## Ta6PtGa (Pm-3, no. 200)
r2SCAN results
ε_2^inter(3 eV): 17
ε_2^inter(5 eV): 11

## Zr6Ni20P13 (P-6, no. 174)
r2SCAN results
ε_2^inter(0.5 eV): 67
ε_2^inter(0.75 eV): 38
ε_2^inter(1 eV): 32
ε_2^inter(1.25 eV): 28
ε_2^inter(1.5 eV): 24
ε_2^inter(2 eV): 18

## Cu2AuSnSe4 (I-42m, no. 121)
r2SCAN results
ε_2^inter(0.5 eV): 11
ε_2^inter(0.75 eV): 15
ε_2^inter(1 eV): 5.8
ε_2^inter(1.25 eV): 4.7
ε_2^inter(1.5 eV): 7.9
ε_2^inter(2 eV): 4.7

## K2Po5 (C2/m, no. 12)
r2SCAN+rVV10 results
ε_2^inter(3 eV): 8.4
ε_2^inter(5 eV): 4.4